Ni2AgAl3 [P3m1] by PET-OMat-S (machine-learned potential) => elastic modulus C44 39.00 GPa, Poisson's ratio (Voigt–Reuss–Hill average) 0.350, longitudinal sound speed in the polycrystalline material 5.261 km/s, speed of sound (shear waves, polycrystal) 2.526 km/s, θ_D from elastic constants 349.7 K
Ni2AuCuSn4 [P-3m1] by MACE-MPA-0 (machine-learned potential) => elastic modulus C44 42.39 GPa, Poisson's ratio (Voigt–Reuss–Hill average) 0.321, longitudinal sound speed in the polycrystalline material 3.798 km/s, speed of sound (shear waves, polycrystal) 1.949 km/s, θ_D from elastic constants 242.0 K
LaNb2Al4 [I4/mmm] by PET-MAD-S 1.6 (machine-learned potential) => elastic modulus C44 49.21 GPa, Poisson's ratio (Voigt–Reuss–Hill average) 0.257, longitudinal sound speed in the polycrystalline material 5.653 km/s, speed of sound (shear waves, polycrystal) 3.234 km/s, θ_D from elastic constants 399.1 K
HgZn2S3 [P3m1] by PET-OMat-S+D3(BJ) (machine-learned potential) => elastic modulus C44 24.17 GPa, Poisson's ratio (Voigt–Reuss–Hill average) 0.331, longitudinal sound speed in the polycrystalline material 4.308 km/s, speed of sound (shear waves, polycrystal) 2.167 km/s, θ_D from elastic constants 260.4 K
Mg3VRh4 [R-3m] by PET-OMat-S (machine-learned potential) => elastic modulus C44 61.76 GPa, Poisson's ratio (Voigt–Reuss–Hill average) 0.293, longitudinal sound speed in the polycrystalline material 5.488 km/s, speed of sound (shear waves, polycrystal) 2.969 km/s, θ_D from elastic constants 403.1 K
HfCoPt2 [P4/mmm] by PET-OMat-S (machine-learned potential) => elastic modulus C44 136.1 GPa, Poisson's ratio (Voigt–Reuss–Hill average) 0.281
Mn2Fe5Co [P3m1] by MACE-MPA-0 (machine-learned potential) => elastic modulus C44 59.55 GPa, Poisson's ratio (Voigt–Reuss–Hill average) 0.299, longitudinal sound speed in the polycrystalline material 5.781 km/s, speed of sound (shear waves, polycrystal) 3.093 km/s, θ_D from elastic constants 470.2 K
AlGaPbBr6 [R3] by MACE-MPA-0+D3(BJ) (machine-learned potential) => elastic modulus C44 2.95 GPa, Γ-point frequency of the computational cell's topmost phonon branch 397.2 cm⁻¹, excess enthalpy over a mechanical mixture of R3 Ga2PbBr6 and R3 Al2PbBr6 -28.34 meV/atom, Poisson's ratio (Voigt–Reuss–Hill average) 0.265
Ru3Pt5 [P4/mmm] by PET-OMat-S (machine-learned potential) => elastic modulus C44 122.1 GPa, Poisson's ratio (Voigt–Reuss–Hill average) 0.307, longitudinal sound speed in the polycrystalline material 4.752 km/s, speed of sound (shear waves, polycrystal) 2.508 km/s, θ_D from elastic constants 339.1 K
Ti2NbCN2 [I4mm] by PET-OMat-S (machine-learned potential) => elastic modulus C44 137.1 GPa, Poisson's ratio (Voigt–Reuss–Hill average) 0.244, longitudinal sound speed in the polycrystalline material 8.816 km/s, speed of sound (shear waves, polycrystal) 5.130 km/s, θ_D from elastic constants 777.3 K
ZrIr2Ni [P4/mmm] by PET-OMat-S (machine-learned potential) => elastic modulus C44 145.1 GPa, Poisson's ratio (Voigt–Reuss–Hill average) 0.282
Ni3Co [P63/mmc] by MACE-MPA-0 (machine-learned potential) => elastic modulus C44 79.36 GPa, Poisson's ratio (Voigt–Reuss–Hill average) 0.303, longitudinal sound speed in the polycrystalline material 6.197 km/s, speed of sound (shear waves, polycrystal) 3.292 km/s, θ_D from elastic constants 493.5 K
Ca4Pd3AuAl4Ge4 [R3m] by PET-MAD-S 1.6 (machine-learned potential) => elastic modulus C44 28.84 GPa, Γ-point frequency of the computational cell's topmost phonon branch 350.9 cm⁻¹, excess enthalpy over a mechanical mixture of R3m CaPdAlGe and R3m CaAuAlGe -2.998 meV/atom, Poisson's ratio (Voigt–Reuss–Hill average) 0.289, longitudinal sound speed in the polycrystalline material 4.603 km/s, speed of sound (shear waves, polycrystal) 2.506 km/s
AgHg2BSe4 [I-4] by PBEsol => elastic modulus C44 23.94 GPa, Poisson's ratio (Voigt–Reuss–Hill average) 0.368, longitudinal sound speed in the polycrystalline material 3.462 km/s, speed of sound (shear waves, polycrystal) 1.584 km/s, θ_D from elastic constants 185.3 K
ordered Hf0.5Zr0.5N [P-6m2] by PET-OMat-S (machine-learned potential) => elastic modulus C44 113.7 GPa, Poisson's ratio (Voigt–Reuss–Hill average) 0.253
Ir2PdNi [R-3m] by MACE-MPA-0 (machine-learned potential) => elastic modulus C44 98.43 GPa, Poisson's ratio (Voigt–Reuss–Hill average) 0.312, longitudinal sound speed in the polycrystalline material 5.215 km/s, speed of sound (shear waves, polycrystal) 2.724 km/s, θ_D from elastic constants 378.3 K
Ti3MoCo2 [P4/mmm] by MACE-MPA-0 (machine-learned potential) => elastic modulus C44 42.28 GPa, Poisson's ratio (Voigt–Reuss–Hill average) 0.368, longitudinal sound speed in the polycrystalline material 5.700 km/s, speed of sound (shear waves, polycrystal) 2.601 km/s, θ_D from elastic constants 361.4 K
CaYAgAl [F-43m] by PBEsol => elastic modulus C44 44.58 GPa, Poisson's ratio (Voigt–Reuss–Hill average) 0.303, longitudinal sound speed in the polycrystalline material 4.448 km/s, speed of sound (shear waves, polycrystal) 2.366 km/s, θ_D from elastic constants 274.0 K
Nb2AlW12 [I4/m] by SevenNet-l3i5 (machine-learned potential) => elastic modulus C44 78.53 GPa, Γ-point frequency of the computational cell's topmost phonon branch 293.2 cm⁻¹, excess enthalpy over a mechanical mixture of I4/m AlW4 and I4/m NbW4 -6.688 meV/atom, Poisson's ratio (Voigt–Reuss–Hill average) 0.376, longitudinal sound speed in the polycrystalline material 4.846 km/s, speed of sound (shear waves, polycrystal) 2.160 km/s
Ta2RuPt [I4/mmm] by MACE-MPA-0 (machine-learned potential) => elastic modulus C44 92.20 GPa, Poisson's ratio (Voigt–Reuss–Hill average) 0.351
La2S3 [R-3c] by PBEsol => elastic modulus C44 17.65 GPa, Poisson's ratio (Voigt–Reuss–Hill average) 0.366, longitudinal sound speed in the polycrystalline material 4.301 km/s, speed of sound (shear waves, polycrystal) 1.976 km/s, θ_D from elastic constants 217.0 K; vs measured: La2S3 (γ, Th3P4-defect structure, I-43d): Debye temperature = 320 K
SrCa2LaIr [P4/mmm] by PET-OMat-S (machine-learned potential) => elastic modulus C44 15.87 GPa, Poisson's ratio (Voigt–Reuss–Hill average) 0.265
BaReF6 [R-3m] by SevenNet-0 (machine-learned potential) => elastic modulus C44 12.80 GPa, Poisson's ratio (Voigt–Reuss–Hill average) 0.393, longitudinal sound speed in the polycrystalline material 3.278 km/s, speed of sound (shear waves, polycrystal) 1.374 km/s, θ_D from elastic constants 185.6 K
CaCu2Si [R-3m] by PET-OMat-S (machine-learned potential) => elastic modulus C44 19.77 GPa, Poisson's ratio (Voigt–Reuss–Hill average) 0.259, longitudinal sound speed in the polycrystalline material 5.281 km/s, speed of sound (shear waves, polycrystal) 3.010 km/s, θ_D from elastic constants 380.0 K
Li2SrSe2 [P-3m1] by MACE-MPA-0 (machine-learned potential) => elastic modulus C44 27.18 GPa, Poisson's ratio (Voigt–Reuss–Hill average) 0.220, longitudinal sound speed in the polycrystalline material 4.475 km/s, speed of sound (shear waves, polycrystal) 2.682 km/s, θ_D from elastic constants 307.4 K
HfMoN2 [P-6m2] by PET-MAD-S 1.6 (machine-learned potential) => elastic modulus C44 7.41 GPa, Poisson's ratio (Voigt–Reuss–Hill average) 0.441
LaCoZn [P-62m] by SevenNet-l3i5 (machine-learned potential) => elastic modulus C44 26.45 GPa, Poisson's ratio (Voigt–Reuss–Hill average) 0.374, longitudinal sound speed in the polycrystalline material 3.660 km/s, speed of sound (shear waves, polycrystal) 1.642 km/s, θ_D from elastic constants 204.6 K
Hf2CSb [P63/mmc] by PET-OMat-S (machine-learned potential) => elastic modulus C44 98.26 GPa, Poisson's ratio (Voigt–Reuss–Hill average) 0.287, longitudinal sound speed in the polycrystalline material 4.552 km/s, speed of sound (shear waves, polycrystal) 2.489 km/s, θ_D from elastic constants 318.4 K
CaMg2CdSe4 [I4/mmm] by r2SCAN => elastic modulus C44 36.19 GPa, Poisson's ratio (Voigt–Reuss–Hill average) 0.252, longitudinal sound speed in the polycrystalline material 4.894 km/s, speed of sound (shear waves, polycrystal) 2.820 km/s, θ_D from elastic constants 328.9 K
YNi4ZnSn2 [R-3m] by SevenNet-0 (machine-learned potential) => elastic modulus C44 16.26 GPa, Poisson's ratio (Voigt–Reuss–Hill average) 0.411, longitudinal sound speed in the polycrystalline material 3.797 km/s, speed of sound (shear waves, polycrystal) 1.477 km/s, θ_D from elastic constants 197.8 K
HfZr2TiN4 [P-6m2] by MACE-MPA-0 (machine-learned potential) => elastic modulus C44 113.4 GPa, Poisson's ratio (Voigt–Reuss–Hill average) 0.253, longitudinal sound speed in the polycrystalline material 7.199 km/s, speed of sound (shear waves, polycrystal) 4.141 km/s, θ_D from elastic constants 608.2 K
KMg2Cd2As3 [R-3m] by PET-MAD-S 1.6 (machine-learned potential) => elastic modulus C44 23.04 GPa, Poisson's ratio (Voigt–Reuss–Hill average) 0.228, longitudinal sound speed in the polycrystalline material 4.140 km/s, speed of sound (shear waves, polycrystal) 2.458 km/s, θ_D from elastic constants 275.5 K